Calculated properties

4H-SiC (P63mc), Sc on Si's site next to interstitial H, 4H polytype, charge -2, on the Si site with 4 C at 1.88 to 1.89 Å, atom: Sc with 1 H at 1.84 Å and 4 C at 2.12 to 2.16 Å, part of the defect / r²SCAN ΔSCF (remark: such values missed their lab check, which had only other elements) / ΔEB(Sc 2p) relative to Sc_Si (q = -1) -0.62 eV / Sc 2p initial-state CLS vs. Sc_Si (q = -1) -0.63 eV / final-state screening term in ΔEB(Sc 2p) relative to Sc_Si(q = -1) 0.01 eV